First-principles data

## amorphous mixed oxide of indium, gallium and zinc in the atomic proportions 2:3:1, O atom (bonded to 1 In, 1 Ga and 1 Zn; 2.89 Å from the defect) at an O vacancy holding one H (charge +1; as H on metal; the missing O was bonded to 1 In, 2 Ga and 1 Zn; nearest metals Ga at 1.8 Å, Zn at 2.2 Å, In at 2.4 Å, Ga at 3.1 Å and Zn at 3.5 Å)
r2SCAN meta-GGA results
remark: not checked against measurements; a learned potential made the glass; includes a lasting rearrangement of the glass; without the cell's charged background, about 0.2 eV higher per unit of positive charge; with the core hole its sign may differ
O 1s XPS binding energy shift (initial-state approximation) referenced to the mean of all O sites in the defect-free film: -0.08 eV
ΔEB(O 1s, initial state) with respect to the same site in the defect-free cell: 0.01 eV

## amorphous mixed oxide of indium, gallium and zinc in the atomic proportions 1:2:1, O atom (bonded to 2 Ga and 1 Zn; 3.10 Å from the defect) at interstitial H (charge -1; as H on metal; nearest metals Ga at 1.6 Å, Ga at 2.7 Å, Zn at 2.7 Å, Zn at 3.0 Å and Zn at 3.3 Å)
r2SCAN meta-GGA results
remark: not checked against measurements; a learned potential made the glass; usually not the lowest form at this charge; without the cell's charged background, about 0.2 eV higher per unit of positive charge; with the core hole its sign may differ
O 1s XPS binding energy shift (initial-state approximation) referenced to the mean of all O sites in the defect-free film: -0.10 eV
ΔEB(O 1s, initial state) with respect to the same site in the defect-free cell: -0.24 eV